Computed values

We ran DFT-PBEsol on In2Al2AsP3 (P-4m2) and found that its elastic Debye temperature is 352.5 K.